Calculated properties

According to PBEsol ΔSCF on r2SCAN+rVV10 geometries, an O atom (in C5H3F6O2; bonded to H and C; donating an H bond to O) of reacted hexafluoroacetylacetone (enol) (turned into C5H3F6O2 (with H from the slab, on Si)) on Si(111), with one H on each top Si atom (coverage 0.87 per nm²) (remark: its lab check passed, but had no case like this; other products may be lower) has a core-level O 1s binding energy (from the vacuum level of the adsorbate-free surface, calibrated to one measured line) of 538.15 eV.
At the HSE06 level, W on In's site in InGaZnO4 (space group P2/m) (with its cations ordered, on the In site with 6 O neighbours at a mean 2.19 Å, net spin 0 μB at charge +3 and 1 μB at charge +2) (remark: such energies were too low in their lab check) shows a vertical photoionization energy (electron release from charge +2) of 2.04 eV and a vertical emission energy if radiative (hole capture at charge +2) of 0.98 eV.